Task: estimate the GGA-PBEsol result for ordered Ga0.25Al0.75P0.5Sb0.5 in #38 (uniaxial strain ε = -3% along [001]).
Answer: theoretical E_g (direct) 0.429 eV